According to r2SCAN meta-GGA, a (11-20)-oriented surface of rhombohedral C2TaV in R-3m (9.2 Å thick film) has a near-Fermi-level density of states (DOS, window half-width ≈ 0.2 eV) of 0.412 states/eV per atom.